Computed values

We ran GW (G₀W₀@HSE06) on monoclinic La2Si2O7 (space group C2/m, no. 12) (at 10 GPa) and found that its calculated lowest direct bandgap is 7.297 eV and its median optical excitation energy is 13.45 eV.